When C on the Al site paired with Mg on the Al site in sapphire (alumina) (charge +2, spin 1, about C1 symmetry, nucleus: C with 3 O at 1.29 to 1.30 Å, part of the defect, 2.83 Å from the atom with the most spin) is calculated with HSE06, the smallest-magnitude principal value of the ¹³C hyperfine tensor is -0.38 MHz, the intermediate-magnitude principal value of the ¹³C hyperfine tensor is -0.88 MHz, the principal ¹³C hyperfine coupling constant of largest magnitude is 1.05 MHz and the part of the ¹³C hyperfine constant a_iso due to core-electron spin polarization is -0.10 MHz.
We ran HSE06 on Rh on the Si site in 3C-silicon carbide (3C polytype, charge -1, spin 1, about Cs symmetry, nucleus: C with 4 Si at 1.87 to 1.89 Å, 4.78 Å from the atom with the most spin, mean of 4 alike) (remark: the ground state is unsure) and found that its smallest-magnitude principal value of the ¹³C hyperfine tensor is 12.2 MHz, its intermediate-magnitude principal value of the ¹³C hyperfine tensor is 12.3 MHz, its principal ¹³C hyperfine coupling constant of largest magnitude is 14.9 MHz and its part of the ¹³C hyperfine constant a_iso due to core-electron spin polarization is -0.57 MHz.
When substitutional Sn paired with a single vacancy in cubic diamond (carbon) (charge -1, spin 1/2, about C2h symmetry, nucleus: C with 4 C at 1.52 to 1.56 Å, 1.52 Å from the atom with the most spin, mean of 4 alike) is calculated with HSE06, the smallest-magnitude principal value of the ¹³C hyperfine tensor is -5.98 MHz, the intermediate-magnitude principal value of the ¹³C hyperfine tensor is -9.39 MHz, the principal ¹³C hyperfine coupling constant of largest magnitude is -10.4 MHz and the part of the ¹³C hyperfine constant a_iso due to core-electron spin polarization is -0.52 MHz.